Computed values

formula & space group & system & theory & remark & result \\
\hline
silicon & - & (Au$_{\mathrm{Si}}$ + Na$_{\mathrm{i}}$) complex, charge +1, spin 1/2, about Cs symmetry, nucleus: Na with 9 Si at 2.52 to 2.84 Å and 1 Au at 2.68 Å, part of the defect, 4.47 Å from the atom with the most spin & PBEsol on HSE06 geometries & the ground state is unsure & quadrupole coupling eQVzz/h of ²³Na -0.68 MHz; net spin on the atom (in its Voronoi cell) 0.005 electrons \\
β-Si$_3$N$_4$(0001) with 6.0 NH$_2$/nm² and 6.0 NH/nm² & - & band of the bend of NH bonded to two Si (2 modes per cell) at the reacting site before the step N-H* + B2H6 → N-B2H5* + H2, 1.5 nm² surface cell & r²SCAN+rVV10 & such values missed their lab check in r2SCAN+rVV10 & harmonic wavenumber (intensity-weighted mean) 1210 cm-1; harmonic wavenumber with D in place of H 1015 cm-1 \\
In-Ga-O in the amorphous phase (In:Ga at. ratio 1:5) & - & O atom (bonded to 1 In and 2 Ga; 3.65 Å from the defect) at an O vacancy holding one H (charge -1; as H on metal; the missing O was bonded to 3 Ga; nearest metals Ga at 2.0 Å, Ga at 2.2 Å, Ga at 2.2 Å, Ga at 3.4 Å and In at 3.5 Å) & LAK on r²SCAN geometries & such values missed their lab check; a learned potential made the glass; it may ionize in a larger cell; metals trap two of the electrons, and in HSE06 such forms are almost never as stable as charge +1 & quadrupole coupling C_Q of ¹⁷O 5.19 MHz \\
Au on Si's site with added H near the interface of SiO2 on Si0.75Ge0.25(001) strained to Si & - & Si$_{0.75}$Ge$_{0.25}$ side of interface 1, d = 3.6 Å & DFT-r2SCAN & one site in one model; not checked against measurements & binding energy (positive if bound) relative to a free H atom (Fermi level at the CBM of Si0.75Ge0.25) 2.00 eV \\
pentatungsten trisilicide & I4/mcm & W$_5$Si$_3$-type phase, stretched in the [110] direction under uniaxial stress conditions & DFT-r2SCAN & - & Young's modulus (at small strain) 422 GPa \\
bare (110)-oriented tantalum surface & - & C atom (bonded to H, 2 C and Hf, and to 3 Ta of the surface) of intact adsorbed HfCp(NMe2)3, adsorbed at an areal density of 0.81/nm² & r²SCAN+rVV10 & partly dissociated, with a bond stretched by over 18% & bond length C-H 1.13 Å; shortest bond length C-C 1.54 Å; longest bond length C-C 1.55 Å; bond length C-Hf 2.50 Å; shortest bond length C-Ta (to the surface) 2.43 Å; longest bond length C-Ta (to the surface) 2.72 Å \\
layered hexagonal GaN alloyed with Be and Hf (12.5% and 12.5% of the cation sublattice, respectively), flat layers imposed & - & fully relaxed, single Ga$_{36}$Be$_6$Hf$_6$N$_{48}$ SQS & r²SCAN+rVV10 & - & mean Bader charge of Ga 1.68 e; mean Bader charge of Hf 2.36 e; mean Bader charge of Be 1.74 e; mean Bader charge of N -1.78 e \\
amorphous Al$_2$O$_3$ with a surface F coverage of 7.2 nm⁻² & - & etch step *AlF + *O + HF(g) + H2O(g) → *AlF-F + *O-H + H2O(g) (HF splitting its H-F bond over AlF and O, with H2O as the proton's relay), at a site with one Al, initially bonded to F at 1.78 Å and to O at 1.80, 1.88, 1.88 and 1.88 Å, 1.11 nm² cell & rev-vdW-DF2//r²SCAN+rVV10 & not checked against measurements; a barrierless path may exist; a higher saddle may lie on the way; a lower path may exist; a surface atom is also pulled from its site; one patch of a glass that a learned potential made; one site of one small amorphous model; the saddle covers only a later part of the step; the saddle covers only part of the step; the surface is metastable, as it has a lower form & reverse barrier (from the adsorbed products) 0.03 eV \\
amorphous Ga-Zn oxide (Ga:Zn = 1:2) & - & O atom (bonded to 1 Ga and 3 Zn; 3.39 Å from the defect) at interstitial H (charge -1; as a hydroxyl; nearest metals Zn at 2.4 Å, Zn at 2.5 Å, Zn at 2.6 Å, Zn at 2.6 Å and Ga at 3.2 Å) & DFT-r2SCAN & not checked against measurements; a learned potential made the glass; metals trap two of the electrons, and in HSE06 such forms are almost never as stable as charge +1; includes a lasting rearrangement of the glass; without the cell's charged background, about 0.2 eV higher per unit of positive charge; with the core hole its sign may differ & initial-state O 1s binding-energy shift (relative to its element's mean in the defect-free film) 0.20 eV; initial-state O 1s binding-energy shift (relative to the same atom without the defect) -0.10 eV \\
indium aluminum phosphide (InAl$_3$P$_4$) & P-43m & O$_{\mathrm{i}}$, ordered compound, μ$_i$ set to the pure elements & r²SCAN with HSE06 band edges & a lower state may be missing; not checked against measurements & formation energy with Fermi level in mid gap -1.88 eV; most stable charge with Fermi level in mid gap 0.00 e \\
In-Zn-O in the amorphous phase (In:Zn at. ratio 1:2) & - & O atom (bonded to 1 In and 3 Zn; 3.22 Å from the defect) at an O vacancy holding two H (charge +2; as one H on metal and a hydroxyl; the missing O was bonded to 2 In and 1 Zn; nearest metals Zn at 1.9 Å, In at 2.0 Å, In at 2.0 Å, In at 3.2 Å and Zn at 3.9 Å) & LAK on r²SCAN geometries & such values missed their lab check; a learned potential made the glass & quadrupole coupling C_Q of ¹⁷O -3.11 MHz \\
bare (001) surface of monoclinic HfO$_2$ & - & surface O atom (bonded to 2 Hf; level with the adsorbate-free surface's top heavy atom) beside intact adsorbed SiMe3Cl, adsorbed at an areal density of 0.95/nm² & r²SCAN+rVV10 & the surface is metastable, as it has a lower form; at best metastable, as a reacted form is lower; a bond of the surface opens & shortest bond length O-Hf 1.95 Å; longest bond length O-Hf 2.02 Å \\
amorphous In-Ga-Zn-O (In:Ga:Zn = 1:4:1) & - & O atom (neighbours Ga at 1.80 Å (which has 3 O), Ga at 1.95 Å (5 O), Zn at 1.95 Å (4 O); 2.7 Å from the defect) at an O vacancy (charge +2; the missing O was bonded to 1 In, 1 Ga and 1 Zn; nearest metals Ga at 2.4 Å, Zn at 2.6 Å, In at 2.6 Å, Ga at 2.8 Å and Ga at 2.9 Å), broadened by 1 eV, energy scale aligned to the experimental peak of ZnO & LAK with a full core hole on r²SCAN geometries & not checked against measurements; a learned potential made the glass & peak cross-section of the O K-edge absorption (1st of 5 peaks) 0.38 Mb; peak cross-section of the O K-edge absorption (2nd of 5 peaks) 0.92 Mb; peak cross-section of the O K-edge absorption (3rd of 5 peaks) 0.91 Mb; peak cross-section of the O K-edge absorption (4th of 5 peaks) 0.65 Mb; peak cross-section of the O K-edge absorption (5th of 5 peaks) 0.47 Mb \\
wurtzite GaN & P63mc & B on Ga's site next to B on Ga's site, charge +1, C1 symmetry, local vibrational mode: the 10th highest of 13 found about its light atoms, in a phonon gap & DFT-r2SCAN & its lab check passed, but had no case like this; further local modes may be missing & isotope shift of the harmonic wavenumber (¹⁰B in place of ¹¹B at both of the defect's B) 3.5 cm-1 \\
4H-silicon carbide & - & Pt$_{\mathrm{i}}$, 4H polytype, neutral charge state, defect concentration 1 × 10²⁰ cm⁻³, directionally averaged & HSE06 (partly with r²SCAN force constants) + T-matrix and Boltzmann transport & the same calculation in r2SCAN missed its lab check; from a small supercell, whose images affect the defect strongly & lattice thermal conductivity at 300 K (with only the defect's force-constant change, as if it had no mass) 164 W/(m K) \\
SiOCN glass (H atomic fraction 11%, model stoichiometry Si$_{40}$O$_{40}$N$_{18}$C$_{10}$H$_{14}$) & - & reaction Si-N + CH3OH → Si-OCH3 + H-N of one molecule with one Si-N bond, at one 1.72 Å bond picked as typical, with the attacked Si bonded to 2 O and 2 N, and the leaving N to 3 Si at angles of 122° and 127° to the bond, before the molecule comes & r²SCAN+rVV10 & the glass is a bond-switching model & Bader charge of the attacked Si 3.18 e; Bader charge of the leaving N -2.30 e \\
titanium disilicide & Cmcm & Ga$_{\mathrm{Si}}$, lowest-energy inequivalent site & DFT-r2SCAN & not checked against measurements & solution energy (against bulk Ga and bulk Si) -0.03 eV \\
HZO & Pc & Ta$_{\mathrm{Hf}}$, polar orthorhombic phase, Hf and Zr in alternate (001) planes, charge 0, spin 1/2, about C1 symmetry, nucleus: Zr with 7 O at 2.04 to 2.26 Å, 3.46 Å from the atom with the most spin & PBEsol on HSE06 geometries & hardly checked against measurements for such a metal; the isotropic part is numerically unsure by about 3 MHz; the isotropic part lacks core polarization & isotropic ⁹¹Zr hyperfine coupling a -6.51 MHz \\
cubic yttrium oxide & Ia-3 & (F$_{\mathrm{O}}$ + N$_{\mathrm{O}}$) complex, charge -1, spin 1/2, about C1 symmetry, nucleus: O with 4 Y at 2.21 to 2.30 Å, 4.56 Å from the atom with the most spin & DFT-HSE06 & this charge is never the stable one & isotropic ¹⁷O hyperfine coupling a -15.8 MHz; axial ¹⁷O hyperfine coupling b (A∥ = a + 2b) -3.53 MHz; net spin on the atom (in its Voronoi cell) 0.068 electrons; net s spin on the atom (in its PAW sphere) 0.002 electrons; net p spin on the atom (in its PAW sphere) 0.014 electrons \\
[Ba(C$_6$H$_5$O$_7$)(OH)(H$_2$O)$_6$]2- in aqueous media & - & distorted bicapped square antiprismatic, singlet, ligand bound by 1 alcohol OH and 2 carboxyl O, protonated at coordinated alcohol O; ligand, in any protonation state: citrate & B3LYP-D4/C-PCM with no outer waters & - & O-H bond length of the most positive H 0.969 Å; zero-point energy 718.3 kJ/mol; coordination number of Ba 10.0 \\
lone Zr ad-atom directly on MgO(100), with no layer in between & - & - & HSE06+D3(BJ)//r²SCAN+rVV10 & the same calculation in r2SCAN+rVV10 missed its lab check on metal adatoms; functionals disagree on its spin & adsorption energy from the free atom (negative if bound) -2.176 eV \\
interstitial fluorine in amorphous indium gallium zinc oxide (In:Ga:Zn = 1:1:2) & - & at a site where it rests at charge -1 as a fluoride ion, with F bonded to Zn at 2.18 Å, Zn at 2.19 Å, In at 2.35 Å, Zn at 2.37 Å, Fermi level at the conduction band minimum, against ½F2 & DFT-r2SCAN & a learned potential made the glass; not checked against measurements; one site in one model & formation energy (charge -1) -3.17 eV \\
slab of Ge(111) whose top-layer atoms are each capped with one H & - & etch step (*Ge)GeHF2 + HF(g) → *GeH + GeHF3(g) (HF breaking the last Ge-Ge back bond), cell area 1.25 nm² & transition-state theory on HSE06-D3(BJ)//r²SCAN+rVV10 with a ωB97M-V cluster correction & r2SCAN+rVV10 missed its lab check on barriers & log10 of the rate of crossing the barrier in s⁻¹ (from the gas at 1 Torr, per free site, 25 °C) -24.9; log10 of the rate of crossing the barrier in s⁻¹ (from the gas at 1 Torr, per free site, 250 °C) -12.8; log10 of the rate of crossing the barrier in s⁻¹ (from the gas at 1 Torr, per free site, 600 °C) -6.3; log10 of the rate constant of crossing the barrier in s⁻¹ (from the adsorbed state, 25 °C) -20.5; log10 of the rate constant of crossing the barrier in s⁻¹ (from the adsorbed state, 250 °C) -6.5; log10 of the rate constant of crossing the barrier in s⁻¹ (from the adsorbed state, 600 °C) 1.0 \\
α-quartz SiO$_2$(0001) surface at a geminal hydroxyl coverage of 9.7 nm⁻² & - & surface O atom (bonded to H and Si, and to Ga of the adsorbate; donating an H bond to O; 0.1 Å below the adsorbate-free surface's top heavy atom) beside intact adsorbed GaCl3, adsorbed at an areal density of 0.70/nm² & r²SCAN on r²SCAN+rVV10 geometries & - & Bader charge of O (ground state) -1.48 e; Bader charge of O (with the core hole, counting its charge) -0.89 e \\